orthorhombic AlFeNb [#38], element: Fe; r2SCAN, calibrated; Mössbauer isomer shift (IS) of iron-57 -0.09 mm/s
tetragonal Fe2Ba3O6 [#139], element: Fe; r2SCAN+rVV10, calibrated; Mössbauer isomer shift (IS) of iron-57 0.41 mm/s